First-principles data

With PBEsol, we obtain for orthorhombic Sc2ZrN3 (space group Immm) (wavelength: 633, thickness: 10) a contrast of the reflectance between polarisations at 633 nm of 3 points, a mean absorption of a small sphere in water from 400 to 700 nm of 9.4 μm² per μm³, a mean absorption of a small sphere in water from 700 to 1350 nm of 31.49 μm² per μm³ and a mean ε2 of the transitions between bands from 800 to 2500 nm of 0.8.
With r²SCAN+rVV10, we obtain for tetragonal Li2Sr2Nb3O10 (space group I4/mmm) a contrast of the reflectance between polarisations at 633 nm of 11 points.
Calculations on Sc5GeTe5 (space group C2/m) with r2SCAN yield a contrast of the reflectance between polarisations at 633 nm of 5 points.
Calculations on Cu5S4 (space group I-42m) with r²SCAN+rVV10 yield a contrast of the reflectance between polarisations at 633 nm of 6 points.